DFT results

We ran PBEsol on r²SCAN geometries on slip by 1/2[1-10] on (111) in ZnTe (F-43m) (on the shuffle plane, hole density nh = 2×10²⁰ /cm³ (free carriers)) (remark: not checked against measurements) and found that its unstable stacking-fault energy, relaxed only along the normal is 714 mJ/m².
We ran r²SCAN on slip by 1/2[1-10] on (111) in BN (F-43m) (in the shuffle set) (remark: not checked against measurements) and found that its unstable stacking-fault energy, relaxed only along the normal is 7524 mJ/m², its position of the unstable stacking fault as a fraction of the slip vector (normal relaxation only) is 0.5 and its theoretical shear strength from the maximum slope of the γ-surface slip path, with relaxation only perpendicular to the slip plane is 95.94 GPa.
When slip by 1/2[1-10] on (111) in InAs (F-43m) (on the shuffle plane, hole density nh = 2×10²⁰ /cm³ (free carriers)) is calculated with PBEsol on r²SCAN geometries (remark: not checked against measurements), the unstable stacking-fault energy, relaxed only along the normal is 744 mJ/m².
When slip by 1/2[1-10] on (111) in C (Fd-3m) (shuffle set, 2% biaxial compressive strain in the slip plane) is calculated with HSE06 on r²SCAN geometries (remark: not checked against measurements), the unstable SFE with both in-plane and out-of-plane relaxation is 9988 mJ/m².
When slip by 1/3[2-1-10] on (0001) in InP (P6₃mc) (cut between bilayers, i.e. shuffle set) is calculated with HSE06 on r²SCAN geometries (remark: not checked against measurements), the unstable stacking-fault energy, relaxed only along the normal is 1068 mJ/m².
When slip by 1/2[1-10] on (111) in AlTi (P4/mmm) (3% out-of-plane tensile strain, with work against the resulting constant stress counted in the energy) is calculated with r²SCAN (remark: not checked against measurements; a lower, probably false magnetic state was set aside), the unstable SFE with both in-plane and out-of-plane relaxation is 546 mJ/m² and the normalized displacement at the GSFE curve maximum, with sideways relaxation also allowed is 0.34.
We ran PBEsol on r²SCAN geometries on slip by [010] on (001) in TiGe₂ (Fddd) (interplanar spacing at the slip plane 2.19 Å, lattice parameters b < a < c) (remark: not checked against measurements) and found that its unstable stacking-fault energy, relaxed only along the normal is 1590 mJ/m².
We ran PBEsol on r²SCAN geometries on slip by 1/2[1-10] on (111) in Ge (Fd-3m) (in the shuffle set, under 2% compressive biaxial strain in the plane) (remark: not checked against measurements) and found that its unstable stacking-fault energy, relaxed only along the normal is 1099 mJ/m².
When slip by 1/6[11-2] on (111) in SiC (F-43m) (in the glide set, under 3% compressive strain along the plane's normal, counting the work against that constant stress) is calculated with r²SCAN (remark: not checked against measurements), the unstable stacking-fault energy, relaxed only along the normal is 3299 mJ/m², the position of the unstable stacking fault as a fraction of the slip vector (normal relaxation only) is 0.5, the theoretical shear strength from the maximum slope of the γ-surface slip path, with relaxation only perpendicular to the slip plane is 58.80 GPa and the generalized stacking fault energy (GSFE) at the end of the slip path, relaxed only normal to the fault plane is 44.5 mJ/m².
We ran LDA on r²SCAN geometries on slip by 1/3[2-1-10] on (0001) in ZnO (P63mc) (in the shuffle set) (remark: not checked against measurements) and found that its unstable stacking-fault energy, relaxed only along the normal is 1139 mJ/m².
When slip by [001] on (110) in V (Im-3m) is calculated with r²SCAN (remark: not checked against measurements), the unstable stacking-fault energy, relaxed only along the normal is 1335 mJ/m², the position of the unstable stacking fault as a fraction of the slip vector (normal relaxation only) is 0.5 and the theoretical shear strength from the maximum slope of the γ-surface slip path, with relaxation only perpendicular to the slip plane is 14.90 GPa.
We ran LDA on r²SCAN geometries on slip by 1/2[1-10] on (110) in TaC (Fm-3m) (biaxially stretched by 2% in the plane) (remark: not checked against measurements) and found that its unstable stacking-fault energy, relaxed only along the normal is 1741 mJ/m².
We ran r²SCAN on slip by 1/6[11-2] on (111) in GaP (F-43m) (slip between the narrowly spaced planes (glide set), 10×10²⁰ valence-band holes per cubic centimetre) (remark: not checked against measurements) and found that its unstable stacking-fault energy, relaxed only along the normal is 1175 mJ/m², its position of the unstable stacking fault as a fraction of the slip vector (normal relaxation only) is 0.5, its theoretical shear strength from the maximum slope of the γ-surface slip path, with relaxation only perpendicular to the slip plane is 17.27 GPa and its generalized stacking fault energy (GSFE) at the end of the slip path, relaxed only normal to the fault plane is 44.1 mJ/m².
We ran r²SCAN on slip by 1/2[1-10] on (111) in ZnS (F-43m) (shuffle set, 2% biaxial compressive strain in the slip plane) (remark: not checked against measurements) and found that its unstable stacking-fault energy, relaxed only along the normal is 945 mJ/m², its position of the unstable stacking fault as a fraction of the slip vector (normal relaxation only) is 0.5 and its theoretical shear strength from the maximum slope of the γ-surface slip path, with relaxation only perpendicular to the slip plane is 8.43 GPa.
When slip by 1/3[1-100] on (0001) in GaN (P6₃mc) (slip between the narrowly spaced planes (glide set), 10×10²⁰ valence-band holes per cubic centimetre) is calculated with HSE06 on r²SCAN geometries (remark: not checked against measurements), the unstable stacking-fault energy, relaxed only along the normal is 1734 mJ/m² and the generalized stacking fault energy (GSFE) at the end of the slip path, relaxed only normal to the fault plane is 70.5 mJ/m².
When slip by 1/2[1-10] on (111) in BAs (F-43m) (on the shuffle plane, hole density nh = 10×10²⁰ /cm³ (free carriers)) is calculated with r²SCAN (remark: not checked against measurements), the unstable SFE with both in-plane and out-of-plane relaxation is 2912 mJ/m² and the normalized displacement at the GSFE curve maximum, with sideways relaxation also allowed is 0.5.